[GGA-PBEsol] GaYO3 (C2/m): crystal density = 5.225 g/cm^3, mean nearest-neighbour distance = 1.950 Å, lattice parameter a = 12.73 Å, lattice constant b = 3.585 Å, unit-cell edge length c = 5.778 Å, β (conventional cell) = 95.22 °
[GGA-PBEsol] NiPdB2 (Pmn21): crystal density = 8.561 g/cm^3, mean nearest-neighbour distance = 1.973 Å, lattice parameter a = 3.026 Å, lattice constant b = 5.857 Å, unit-cell edge length c = 4.088 Å, average distance from the Pd site to its 7 nearest neighbors = 2.351 Å